Calculated properties

According to r2SCAN+U+rVV10, monoclinic KHgCoCl₅ (space group C2/c, #15) has a valence-band hole effective mass at an angle of 7° to a of 1.2 m₀ and a hole effective mass at 7° from the c* axis of 3.2 m₀. According to r2SCAN+U, TiVO4 (space group I41md) has a N_v at room temperature of 3.3e+20 per cm³, a ΔE to next VB (same spin) of 0.00 eV and a depth of the opposite-spin valence-band top below the VBM of 0.70 eV. According to r²SCAN, rhombohedral Sc₄RuPd₂Sn (space group R-3m, #166) has an avg. Im ε_inter for λ from 800 to 2500 nm of 39. According to r2SCAN+rVV10, trigonal Mg₂SeBr₂ (space group P-3m1, #164) has an energy offset between the first and second valence bands of 0.00 eV. According to r²SCAN, orthorhombic Ti₄RhN₂ (space group Cmcm, #63) has an interband part of Im ε(ω) at a photon energy of 3 eV of 14 and an interband part of Im ε(ω) at a photon energy of 5 eV of 10. According to HSE, orthorhombic AgCrHfS₄ (space group Imma, #74) has a computed minimum direct band gap of 1.62 eV and a computed band gap with SOC of 1.61 eV. At the r²SCAN level, cubic CrCoNiGa (space group F-43m, #216) shows a 450 nm reflectance of 48 %, a 550 nm reflectance of 60 %, a 633 nm reflectance of 56 % and a 650 nm reflectance of 55 %. According to GW (G0W0 from r2SCAN), monoclinic La₂GaAlO₆ (space group C2/m, #12) has a computed band gap of 5.96 eV. According to r2SCAN shifted to the HSE06 gap, orthorhombic CdSbS₂Cl (space group Pnma, #62) has a computed absorption threshold measured from the band-gap energy of 0.52 eV, a photon energy at which the direct absorption coefficient reaches 10 μm⁻¹ of 3.08 eV, an α_dir(589 nm) of 0.00 per μm and an ideal PCE at 0.5 μm absorber thickness (direct transitions only) of 6.9 %. At the r²SCAN level, tetragonal Y₃Mg₂Ag (space group P4/mmm, #123) shows a ρλ along the worst axis of 18.1 ×10⁻¹⁶ Ω m² and a current spin polarisation P of -7 %. At the r²SCAN level, La2ZrCo9 (space group R-3m) shows a mean net atomic charge of La from Bader analysis of 1.07 e, a mean net atomic charge of Zr from Bader analysis of 1.64 e and a mean net atomic charge of Co from Bader analysis of -0.42 e. At the r2SCAN+rVV10 level, orthorhombic MnSbS₃ (space group Pnma, #62) shows an absolute local spin moment on Mn including SOC of 3.54 Bohr magnetons. At the r²SCAN level, rhombohedral Y₂Ir₃Zn (space group R-3m, #166) shows an electronic DOS at the Fermi energy of 0.64 per eV per atom. According to r²SCAN, monoclinic RbFeCrS₃ (space group P2₁/m, #11) has an unscreened plasma frequency of 0.38 eV, an rms electron group velocity at E_F of 0.97 ×10⁵ m/s, a bulk resistivity × electron mean free path of 377 ×10⁻¹⁶ Ω m², a min. plasma freq. of 0.27 eV, a max. plasma freq. of 0.47 eV and a resistivity–mean free path product along the best axis of 270 ×10⁻¹⁶ Ω m². At the r²SCAN level, orthorhombic Ca₄Ag₃Zn (space group Pmm2, #25) shows a mean net atomic charge of Ca from Bader analysis of 1.34 e, a mean net atomic charge of Ag from Bader analysis of -1.40 e and a mean net atomic charge of Zn from Bader analysis of -1.16 e. According to r²SCAN, orthorhombic ScCuP₂ (space group Fmm2, #42) has a volume per atom of 15.2 Å3/atom.